Computed values

Sb<sub>3</sub>Te<sub>2</sub> (R-3m) / GGA-PBEsol / enthalpy of formation: 0.0 eV/atom
CuAu-type CuInSe<sub>2</sub> / PET-MAD-S 1.6 (machine-learned potential) / incompressibility: 59 GPa [experiment: CuInSe2 (chalcopyrite, I-42d): bulk modulus = 62 GPa]
VWNi<sub>8</sub> (Pmmm), 1/1 superlattice / MACE-MPA-0 (machine-learned potential) / incompressibility: 209 GPa
Cr<sub>2</sub>Ru<sub>3</sub>Rh<sub>3</sub>Zn<sub>4</sub> (Pmmm), 2/2 superlattice / GGA-PBEsol (remark: doubtful) / density of electronic states g(E) within roughly 0.4 eV on either side of the Fermi level: 0.898 states/eV per atom / maximum local spin moment: 1.938 Bohr magnetons